Computed values

hexagonal GeO2, Y(Ge) defect, charge 0, spin 1/2, about C1 symmetry, nucleus: Ge with 4 O at 1.74 Å, 3.69 Å from the atom with the most spin
functional: HSE06
remark: a lower, rearranged state exists; the sign means little, as η is near 1
⁷³Ge NQCC (eQV_zz/h): 10.9 MHz
EFG asymmetry parameter η: 0.95